Simulation summary

Calculations on a gain peak (mostly the rock of CH3 bonded to N; the 2nd highest in wavenumber of 3 such) in the infrared difference spectrum (after less before, reacting groups only, field normal to the surface, 20 cm-1 line width) of the step Si-H* + Hf(NMe2)4 → Si-Hf(NMe2)3* + HNMe2 on 4H-SiC(0001) surface with each topmost Si atom terminated by one H (computational cell 1.0 nm² in area) with r²SCAN+rVV10 (remark: the product may have lower forms) yield a harmonic frequency ω of 1139 cm⁻¹.

With r²SCAN with a full core hole, we obtain for a random O atom in amorphous ternary oxide containing indium and zinc in a mole ratio of 2 to 1 (no defects introduced) (remark: such values missed their lab check; a learned potential made the glass) a mean O K-edge centroid energy for O bonded to 4 In (9 sites, 528–548 eV window, 1 eV broadening, calibrated against the experimental ZnO peak) of 538.26 eV and a centre of gravity of the oxygen K-edge absorption spectrum in the range 528–548 eV (broadened by 1 eV, calibrated to the experimental ZnO peak), mean for the 4 sites with 1 In and 3 Zn nearest neighbours of 538.52 eV.